a test of r2SCAN's magnetic order (no splitting calculated) gives melanothallite (Cu2OCl2) a HSE06-calculated average altermagnetic (AM) splitting of opposite-spin bands of 0.000 eV. r2SCAN meta-GGA gives Cs4Li2Sc4S9 (space group #156) a magnetic moment per atom of 0.0 μB per atom. r2SCAN meta-GGA gives Mn2Co2B (space group #72) a maximum atomic magnetic moment μ_max of 3.40 μ_B, a Js of 0.00 T, an absolute spin polarisation at the Fermi level of 0.0 % and an energy of the lowest non-ferromagnetic order relative to the ferromagnetic state of -8 meV per magnetic atom. HSE06 hybrid DFT gives RbLiPt (space group #194) a theoretical minimum direct band gap of 1.22 eV. r2SCAN meta-GGA predicts that Li2CuSi (space group #216) has an atomic volume of 12 Å³/atom. r2SCAN+U gives Mn2Cr3O8 (space group #12) a maximum atomic magnetic moment μ_max of 3.73 μ_B, a Js of 1.35 T, an absolute spin polarisation at the Fermi level of 100 % and an energy of the lowest non-ferromagnetic order relative to the ferromagnetic state of 4 meV per magnetic atom. r2SCAN+U gives Na2Mn3(AsO4)3 (space group #15) (element: Na) an average sodium binding energy Eb of 3.68 eV per atom, an average voltage for complete sodium deintercalation of 3.68 V, a volume change upon sodium uptake relative to the sodium-free structure of 7.8 %, a decomposition energy after full sodium extraction (negative if stable) of 29 meV atom⁻¹ and a strain ε_max on complete Na removal of 7.2 %. DFT (PBE) predicts that Sr2CoSbO6 (space group #12) has a formation enthalpy of -1.9 eV per atom.